Computed values

r2SCAN predicts that a sheet of ReSSe (remark: doubtful) has a work function Φ of 4.38 eV. rSCAN gives a sheet of InCl3 an ionization potential (IP) of 8.62 eV. HSE06@PBE gives Li6AsO5Cl (space group F-43m) (biaxially strained by +2.25% in the (001) plane) a calculated minimum vertical band gap of 5.539 eV. SCAN gives Cr2HfZrN4 (space group Cmmm) (-4.5% biaxial strain in the (001) plane, other dimensions held) a DOS within ~0.2 eV of EF of 0.274 states/eV per atom, a spin polarisation in the vicinity of the Fermi level of -8.47 % and a highest spin moment of any atom of 2.525 μB.